Formula  Space group  Case  Method  Result
cubic Ra2ScPtO6  #225  N dopant on an O site (NO), 1 in 24  DFT (r2SCAN)  electronic density of states near the Fermi level (within about 0.4 eV) 0.530 states/eV per atom
orthorhombic WMo2Ge4Si2  #42  -  optB88-vdW  electronic density of states near the Fermi level (within about 0.4 eV) 0.204 states/eV per atom
orthorhombic Mn3Fe4Co  #25  -  DFT (LDA)  electronic density of states near the Fermi level (within about 0.4 eV) 1.247 states/eV per atom; largest local spin magnetic moment μ_spin 0.007 μB
hexagonal HfPdNiAl  #186  Cu dopant on a Ni site (CuNi), 1 in 8  HISS  electronic density of states near the Fermi level (within about 0.4 eV) 0.364 states/eV per atom